Computed values

We ran HSE06 on r2SCAN+rVV10 geometries on a substrate-free Hf0.5Zr0.5O2 film 6 cation layers thick, cut parallel to the (100) plane of the antipolar Pbca crystal (indices defined for lattice constants 10.0, 5.2, 5.1 Å, hafnium and zirconium occupying alternate planes, double-sided adsorption with 4 H2O per side in a 27 Å² cell) (remark: not checked against measurements; the bare film is only metastable; some molecules are loosely bound and turn easily; sensitive to the arrangement of H) and found that its change in ionisation energy from the bare film (from the bulk band edge, mean of both faces) is 0.19 eV.